{"formula": "Cs7SiAs7S15", "sg": "P1", "xc": "r²SCAN+rVV10", "density [g/cm³]": 3.51, "atomization energy per atom [eV/atom]": 3.39}
{"formula": "SeO2 (selenium dioxide)", "sg": "I4/m", "xc": "r²SCAN+rVV10", "calculated electronic band gap [eV]": 4.40}
{"formula": "TaPr2LiO6", "sg": "P21/c", "xc": "DFT-r2SCAN", "shear modulus [GPa]": 59, "modulus of elasticity in tension [GPa]": 151}
{"formula": "Ru3BiSb5", "sg": "Pc", "xc": "r²SCAN+rVV10", "volume [Å³ per atom]": 21.7}
{"formula": "CaZnC2O6", "sg": "P-4", "xc": "PBE0", "calculated lowest direct bandgap [eV]": 7.09, "density [g/cm³]": 2.27, "expt.": "CaZnC2O6 (minrecordite, R-3): density 3.445 g/cm³ (calculated from measured cell, X-ray density)"}
{"formula": "Ba2TeCl2", "sg": "I4/mmm", "xc": "r²SCAN+rVV10", "shear modulus [GPa]": 10, "modulus of elasticity in tension [GPa]": 26}
{"formula": "Cd6SnSe4S4", "sg": "P-42m", "case": "(102) surface", "xc": "r²SCAN+rVV10", "remark": "may be polar", "surface energy [J/m^2]": 0.65}
{"formula": "Sn2HfPtPb2O12", "sg": "P2/c", "xc": "the study of doping limits (r²SCAN, against HSE06's band edges)", "p-type pinning level E_pin − E_VBM [eV]": 0.10, "n-type dopability limit below the conduction-band minimum (CBM) [eV]": -0.96}
{"formula": "Ni5Th", "sg": "P6/mmm", "case": "(20-21) slab", "xc": "DFT-r2SCAN", "surface energy [J/m^2]": 2.12}
{"formula": "Cu4BiAg2O8", "sg": "I4/mmm", "case": "double counting: following, kelvin: 600", "xc": "r²SCAN+DMFT at 600 K, paramagnetic", "band gap of the paramagnetic state from DMFT [eV]": 0.0}
{"formula": "HfPbO4", "sg": "Cmmm", "xc": "DFT-r2SCAN", "shear modulus [GPa]": 79, "modulus of elasticity in tension [GPa]": 206}
{"formula": "PbMo3O14P2", "sg": "P21/m", "xc": "r²SCAN+U", "bulk modulus B_0 [GPa]": 71}
{"formula": "Ga4BaO7", "sg": "C2/c", "xc": "DFT-r2SCAN", "shear modulus [GPa]": 37, "modulus of elasticity in tension [GPa]": 99}
{"formula": "VTi8B18", "sg": "P6/mmm", "xc": "DFT-r2SCAN", "shear modulus [GPa]": 264, "modulus of elasticity in tension [GPa]": 594}
{"formula": "Mg4Ca9Sb9", "sg": "Pbam", "xc": "DFT-r2SCAN", "heat of formation [eV/atom]": -1.05}
{"formula": "Ga3ZnLiAs4", "sg": "I222", "xc": "HSEsol", "heat of formation [eV/atom]": -0.45}